Q: What does r2SCAN give for NiAs-type CuSn?
A: The modulus of elasticity in shear is 42 GPa and the Young's modulus is 109 GPa.